Computed values

Crystal, Space group, Method, Remark, CBM effective mass [m_e]
InGaAl₂Sb₄, "I-4, no. 82", HISS, -, 0.16
Ba3Ga2WO9, P-3m1, vdW-DF3-opt1, doubtful, 1.51